According to r2SCAN, a Zn atom (bonded to 4 O; 3.27 Å from the defect) at an O vacancy holding one H (charge +1; as H on metal; the missing O was bonded to 2 In and 1 Ga; nearest metals Ga at 1.9 Å, In at 2.4 Å, In at 2.9 Å, Zn at 3.3 Å and Zn at 4.0 Å) in amorphous InGaZnO4 of low density (4.75 g/cm³) (remark: not checked against measurements; a learned potential made the glass; without the cell's charged background, about 0.2 eV higher per unit of positive charge; with the core hole its sign may differ) has an initial-state ΔBE(Zn 1s) vs. the Zn mean in the defect-free film of 0.64 eV and a Zn 1s binding energy shift without final-state effects, relative to the same atom in the absence of the defect of 0.14 eV.